* CuTiF6 (P4/mmm): r²SCAN+U largest atomic magnetic moment 0.75 Bohr magnetons, magnetization 0.00 T, magnitude of the spin polarization at the Fermi level 0.0 %, min(E_non-FM) − EFM -84 meV per magnetic atom
* LiCr5S8 (C2/m, monoclinic): r²SCAN largest atomic magnetic moment 2.76 Bohr magnetons, magnetization 0.00 T, min(E_non-FM) − EFM -28 meV per magnetic atom
* Cd3Cr2O6 (C2/m, monoclinic): r²SCAN+U largest atomic magnetic moment 2.43 Bohr magnetons, magnetization 0.00 T, min(E_non-FM) − EFM -25 meV per magnetic atom
* FeBrCl2 (C2/c): r²SCAN+U+rVV10 largest atomic magnetic moment 3.97 Bohr magnetons, magnetization 0.00 T, min(E_non-FM) − EFM -129 meV per magnetic atom